Computed values

## MgSnSb2 in I-42d, (110) surface, 4.6 Å film
LDA results
electron affinity: 4.34 eV

## BaCl2O6 in Fdd2, no. 43, (010) face, film 10.0 angstroms in thickness
r²SCAN+rVV10 results
electron affinity: 1.48 eV